a Ba2H3I(11-20) slab (P-3m1) (d_slab = 8.9 Å) was studied in PET-OMAD-S (machine-learned potential), where its surface energy γ equals 0.36 J/m2. a Ti3Ge(100) slab (Cmcm) (d_slab = 9.0 Å) was studied in DFT (LDA), where its surface energy γ equals 2.60 J/m2. The (100) surface of RhNi (I41/amd) (9.0 Å film) was studied in DFT-PBEsol, where its surface energy γ equals 2.77 J/m2. Within PET-OMAD-S (machine-learned potential), a Rh3In(100) slab (Pmmn) (d_slab = 9.0 Å) is found to have a surface energy γ of 1.56 J/m2. an YbPb(101) slab (P4/mmm) (d_slab = 11.0 Å) was studied in DFT-HSE06 (remark: doubtful: it includes the strain energy of another functional's geometry), where its surface energy γ equals 0.55 J/m2. a HfCrSi(010) slab (Pnma) (d_slab = 6.8 Å) was studied in DFT-PBEsol, where its surface energy γ equals 2.72 J/m2. The (11-20) surface of Ti2V2C3N (R-3m) (7.4 Å film) was studied in DFT-HSE06 (remark: doubtful: it includes the strain energy of another functional's geometry), where its surface energy γ equals 3.32 J/m2. The (100) surface of LuCu2Si2 (I4/mmm) (3.9 Å film) was studied in DFT-r2SCAN, where its surface energy γ equals 1.71 J/m2. Within rev-vdW-DF2, the (10-11) face of tungsten dinitride (WN2) (P6422) (d_slab = 15.8 Å) (remark: doubtful: it includes the strain energy of another functional's geometry) is found to have a surface energy γ of 1.68 J/m2. The (111) surface of Ti3In (Pm-3m) (7.1 Å film) was studied in DFT-PBEsol, where its surface energy γ equals 1.90 J/m2. an IrCo4(101) slab (I4/mmm) (d_slab = 7.6 Å) was studied in DFT-HSE06 (remark: doubtful: it includes the strain energy of another functional's geometry), where its surface energy γ equals 2.22 J/m2. The (001) surface of Ag4Cu3 (C2/m) (7.5 Å film) was studied in vdW-DF-cx (remark: doubtful: it includes the strain energy of another functional's geometry), where its surface energy γ equals 1.40 J/m2.